Computed values

At the r2SCAN+rVV10 level, a surface Zr atom (bonded to 6 O, and to Cl of the adsorbate; 1.3 Å below the adsorbate-free surface's top heavy atom; one of 4 alike) beside reacted WCl6 (split into Cl5W (on O and Zr) and Cl (on Zr)) on pristine (-111) facet of m-ZrO2 (coverage 0.75 × 10¹⁴ cm⁻²) (remark: other products may be lower) shows a shortest bond length Zr-O of 2.08 Å, a longest bond length Zr-O of 2.23 Å and a bond length Zr-Cl (to the adsorbate) of 2.58 Å.